1. Hf16.67Si16.67O66.67 glass (at.%), Pb substituting for Hf: HSE (remark: this method missed its lab check; a learned potential made the glass) trap level σ over sites (vertical transition 0 → -1, energies from Ev) 0.36 eV, trap level σ over sites (vertical transition -1 → 0, energies from Ev) 0.33 eV, trap level σ over sites (vertical transition -1 → -2, energies from Ev) 0.20 eV, trap level σ over sites (vertical transition -2 → -1, energies from Ev) 0.32 eV
2. Al25Hf12.5O62.5 glass (at.%), In substituting for Al: HSE (remark: this method missed its lab check; a learned potential made the glass) trap level σ over sites (vertical transition -1 → 0, energies from Ev) 0.46 eV, trap level σ over sites (vertical transition -1 → -2, energies from Ev) 0.47 eV, trap level σ over sites (vertical transition -2 → -1, energies from Ev) 0.39 eV
3. Zr33.33O66.67 glass (at.%), Ca substituting for Zr: HSE (remark: this method missed its lab check; a learned potential made the glass) trap level σ over sites (vertical transition -1 → -2, energies from Ev) 0.33 eV
4. melt-quenched amorphous InGaZnO4, point defect Ce_In: HSE (remark: this method missed its lab check; a learned potential made the glass; often inside a band) trap level σ over sites (vertical transition +1 → 0, energies from Ev) 0.13 eV
5. Ti33.33O66.67 glass (at.%), C substituting for O: HSE (remark: this method missed its lab check; a learned potential made the glass; only 2 of 6 sites gave a value) trap level σ over sites (vertical transition -1 → 0, energies from Ev) 0.16 eV, trap level σ over sites (vertical transition -1 → -2, energies from Ev) 0.22 eV
6. amorphous Si2N2O, In on Si's site: HSE (remark: this method missed its lab check in oxides; a learned potential made the glass; only 3 of 6 sites gave a value) trap level σ over sites (vertical transition -2 → -1, energies from Ev) 1.47 eV
7. amorphous SiO2, interstitial Mg: HSE (remark: this method missed its lab check; a learned potential made the glass; HSE06 spreads holes too much in silica) trap level σ over sites (vertical transition +2 → +1, energies from Ev) 0.48 eV, trap level σ over sites (vertical transition +1 → +2, energies from Ev) 0.43 eV, trap level σ over sites (vertical transition +1 → 0, energies from Ev) 0.17 eV, trap level σ over sites (vertical transition 0 → +1, energies from Ev) 0.83 eV
8. Al40O60 glass (at.%), C at an interstitial site: HSE (remark: this method missed its lab check; a learned potential made the glass) trap level σ over sites (vertical transition +3 → +2, energies from Ev) 1.13 eV, trap level σ over sites (vertical transition +2 → +1, energies from Ev) 0.21 eV, trap level σ over sites (vertical transition +1 → +2, energies from Ev) 1.07 eV, trap level σ over sites (vertical transition 0 → +1, energies from Ev) 0.63 eV, trap level σ over sites (vertical transition -1 → 0, energies from Ev) 0.47 eV, trap level σ over sites (vertical transition -2 → -1, energies from Ev) 0.35 eV